formula	symmetry	system	theory	remark	result
TaS2Cl2	C2/m	gap: HSE06, wavelength: 589, thickness: 500	r²SCAN+rVV10 with independent particles and HSE06's gap, at long wavelengths	-	long-wavelength refractive index (IPA) 2.37; Δn(ω→0) in the IPA 0.189
10^19.55 cm⁻³ Na-doped SnS from growth at 500 °C and anion share 1	-	-	HSE (33% exact exchange) defect energies in mass action	in holes, at the solubility limit	log10 of the doping limit in cm⁻³ 19.78
cubic Ni21Sn2B6	Fm-3m	(111) face	RPBE	-	DFT-RPBE adsorption energy E_ads of Cl -1.08 eV; OH adsorption energy (RPBE) -0.38 eV; difference in adsorption energy (Cl minus OH) calculated with the RPBE functional -0.71 eV
Pt3Re on Os(0001) at a strain of −1.5%, a temperature of 25 °C and a pressure of 10000 Pa	-	-	VASP (RPBE)	counted from water less hydrogen	O adsorbate energy 0.61 eV
orthorhombic BaCuScTe3	Cmcm	-	r²SCAN+rVV10	-	minimum anti-site pair energy 1.87 eV
RhIn (B2) with In richness of 0.6	-	-	VASP (PBEsol)	-	percentage of {100} facets 15.1 %; area fraction of the dominant facets 48.3 %; mean work function 4.50 eV
hexagonal NbRuAs	P-62m	-	r²SCAN	-	net magnetic moment μ 0.15 μ_B/atom
tetragonal AuTh2N2	I4/mmm	-	r²SCAN	-	calculated electronic band gap 0.00 eV
3-fold V_O beside the dopant in La-doped polar HfO2 with Δμ(O) = −4 eV	-	-	HSE06	Fermi level 2 eV below the conduction edge	energy of formation 2.27 eV
cubic LiBaSrPt	F-43m	-	r²SCAN	-	net magnetic moment μ 0.00 μ_B/atom
Ba5Ta2Nb2O15	P-3m1	-	r²SCAN	-	calculated direct band gap 3.11 eV
10^20.6 cm⁻³ Ta-doped WS2 from growth at 950 °C and anion share 0.3	-	-	our DFT code (r²SCAN)	an upper limit	compensating charge density (log10 of the value in cm⁻³) 12
monoclinic LaCO	C2/m	-	r²SCAN+rVV10	-	density ρ 5.43 g/cc; decomposition energy ΔE_d (compound minus competing phases) 49 meV per atom; cohesive energy E_c 7.08 eV per atom
CuGeI3	P-3m1	-	r²SCAN+rVV10	-	decomposition energy ΔE_d (compound minus competing phases) 7 meV per atom
tetragonal In2TeSe4	I4/m	-	HSE06	-	calculated electronic band gap 2.05 eV
tetragonal niobium oxytrichloride (NbOCl3)	P-42_1m	(100) face	r²SCAN+rVV10	-	specific surface energy 0.23 J/m^2